Compound  Symmetry  Case  Functional  Remark  Result
BiGaTe  No. 62  -  derived from a search for surface states (r2SCAN+rVV10)  may differ on a face or cut of like energy  bulk bandgap retention at the surface with a semilocal functional 100 %
Zr4CuO2  R-3m  -  DFT (r2SCAN)  -  G-modulus 79 GPa; Young modulus 203 GPa
In2Te  No. 164  (10-10) face  r2SCAN+rVV10  -  WF 3.89 eV
InAsTe  Pnma  -  r2SCAN+rVV10  -  heat of formation -0.24 eV atom⁻¹
BiInO4  No. 13  -  hybrid DFT (HSE06)  -  computed smallest direct band-gap energy E_g,dir 1.11 eV; computed band gap including spin-orbit coupling 1.15 eV
NaCl-type ZrP  -  (100) face  DFT (r2SCAN)  -  WF 3.73 eV
Ca16Cr15NbO48  P-1  -  r2SCAN+U  -  bulk modulus B 192 GPa
MgSnSb2  I-42d  compare: mixture  PBEsol against the same mixture relaxed again  -  E(compound) − E(competing-phase mixture) in PBEsol 52 meV atom⁻¹
beta-Zn2V2O7  C2/m  Ge on V's site  the study of a defect (r2SCAN, along one configuration coordinate)  -  FWHM of the defect emission band at 300 K 0.68 eV; Huang–Rhys parameter S of the defect center 30.2
Pt6ZnIn  No. 123  -  DFT (r2SCAN)  -  volume 15.5 A^3/atom
LaSc2N3  No. 164  -  hybrid DFT (HSE06)  -  heat of formation -1.65 eV atom⁻¹
Ba7B4S13  No. 15  V_B^{×} defect  DFT (r2SCAN)  -  change in total supercell magnetisation on introducing a vacancy 1 μ_B